Formula  Symmetry  Theory  Mixing energy relative to CaO and CdO in the Fm-3m structure [meV per atom]
tetragonal CaCdO2  P4/mmm  vdW-DF3-opt1  -19.93